Pt5Cu3 in R-3m, no. 166 | r2SCAN | nearest neighbours (Pt–Cu) 2.70 Å | nearest neighbours (Pt–Pt) 2.70 Å